Simulation summary

| formula | system | theory | remark | result |
|---|---|---|---|---|
| T-phase (P42/nmc) HfO₂ (110) film with 6 layers of metal ions and vacuum on both sides | planes indexed in a 3.6 Å × 3.6 Å × 5.2 Å cell, 3 O → 2 N exchanges at a coverage of 1 per 26 Å² cell on each face | HSE06 on r²SCAN+rVV10 geometries | this method missed its lab check; it may have no barrier to the lower form; only metastable; the k-mesh can miss a band edge | ionisation energy I from bulk Ev (mean of top and bottom faces) 9.23 eV |
| M-phase (P21/c) ZrO₂ (011) film with 8 layers of metal ions and vacuum on both sides | each surface carrying 2 added H₂O per 38 Å² | r²SCAN+rVV10 | the same calculation in HSE06 missed its lab check; sensitive to the arrangement of H; the k-mesh can miss a band edge | ionisation energy I from bulk Ev (mean of top and bottom faces) 6.72 eV |
| M-phase (P21/c) Hf₀.₅Zr₀.₅O₂ (1̄11) film with 5 layers of metal ions and vacuum on both sides | alternating Hf and Zr planes, 1 O adsorbed as peroxide on each surface per 44 Å² cell | r²SCAN+rVV10 | the same calculation in HSE06 missed its lab check; the k-mesh can miss a band edge | ionisation energy I from bulk Ev at the face with higher E_vac 7.42 eV; bulk-referenced IP of the surface with the lower vacuum energy 7.40 eV |